According to PET-OMat-S (machine-learned potential), a neutral hafnium-on-strontium antisite in SrHfO3 in R-3c, rhombohedral (40-atom cell, from the pure elements) has a formation energy E_f of 4.6 eV.
At the r2SCAN meta-GGA level, a neutral aluminum vacancy defect (next to 8 Al, 2 Mo and 2 Ti) in TiWMoAl9 in Fmm2, orthorhombic (36-atom cell, from the pure elements) shows a formation energy E_f of 1.4 eV.
According to OFR2, a neutral V-on-Al antisite in VCuAl in I4mm (27-atom cell, from the pure elements) (remark: doubtful: it includes the strain energy of another functional's geometry) has a formation energy E_f of 0.9 eV.
According to HSE06 hybrid DFT, a neutral selenium vacancy defect (next to 3 In and 1 Sn) in MgSnIn4Se8 in R3m, rhombohedral (28-atom cell, from the pure elements) (remark: doubtful: it includes the strain energy of another functional's geometry) has a formation energy E_f of 0.8 eV.
At the DFT (PBEsol) level, a neutral Ge vacancy (site 4 of 4) in SnGe7 in P-4m2 (32-atom cell, Sn-rich) shows a formation energy E_f of 2.3 eV.
According to DFT (PBEsol), a neutral Mo vacancy in Mo2Zn9Al3 in P-3m1 (42-atom cell, from the pure elements) has a formation energy E_f of 2.9 eV.
At the DFT (PBEsol) level, the neutral beryllium self-interstitial in BeO in P6_3/m, hexagonal (36-atom cell, Be-rich) shows a formation energy E_f of 2.5 eV.
According to PET-MAD-S 1.6 (machine-learned potential), a neutral platinum vacancy defect (next to 3 Pt) in La2Pt3Sn in P6_3/mmc, hexagonal (36-atom cell, from the pure elements) has a formation energy E_f of 1.5 eV.